Simulation summary

[optB88-vdW] monoclinic Ba3Au4Cu2(010) surface [C2/m, no. 12], d_slab = 6.9 Å: vacuum work function = 2.46 eV
[r²SCAN] orthorhombic LaYCo2(010) surface [Amm2, no. 38], d_slab = 4.0 Å: nearest-neighbor distance averaged over all atoms = 2.517 Å, height difference between the highest and lowest nuclei in the film = 2.777 Å, minimum nearest-neighbour distance = 2.268 Å